{"formula": "cubic potassium manganese trichloride", "xc": "r2SCAN+U", "formation energy from the elements [eV/atom]": -1.89, "measured": "KMnCl3 (phase not stated): formation enthalpy -223.4 kcal/mol, or -1.938 eV/atom (298 K, solution calorimetry)"}
{"formula": "K3Fe2Cl9", "sg": "R3m", "xc": "r2SCAN+U+rVV10", "formation energy from the elements [eV/atom]": -1.61}
{"formula": "HgO", "sg": "P42/ncm", "xc": "HSE", "theoretical Eg^dir [eV]": 2.55}
{"formula": "Cu2Ti3As4", "sg": "R-3m, rhombohedral", "xc": "r²SCAN", "atomic volume [Å³/atom]": 16.6}
{"formula": "ilmenite-type cadmium metatitanate", "xc": "vdW-DF-cx", "net magnetization [μB per atom]": 0.00}
{"formula": "PtBaH6", "sg": "R-3m, rhombohedral", "xc": "r2SCAN+rVV10", "theoretical density [g/cm^3]": 6.04, "E_hull (compound itself excluded from the hull) [meV atom⁻¹]": -64, "E_coh [eV/atom]": 3.35}
{"formula": "ErRhBe", "sg": "Pnma", "xc": "GGA-PBE", "atomic volume [Å³/atom]": 16.5}
{"formula": "Cr2ScK4F12", "sg": "I41, tetragonal", "xc": "r2SCAN+U", "net magnetization [μB per atom]": 0.00}